{"compound": "Mg₂Cr₃TiS₈", "space_group": "R3̄m", "method": "r2SCAN meta-GGA", "opposite-spin valence band edge below the VBM [eV]": 1.45, "width of the fully spin-polarized energy window above the CBM [eV]": 0.04}